Task: estimate the hybrid DFT (HSE06) result for Fe₃Co₃Pt₂ (Fmmm) (-0.75% (010) biaxial strain) (remark: doubtful: the cells may be in different spin or electronic states, so their differences needn't come from the stated change).
Answer: DOS within ~0.2 eV of EF 0.226 states/eV per atom, spin polarization ratio near the Fermi energy -36.36 % and maximum local spin moment 3.369 μB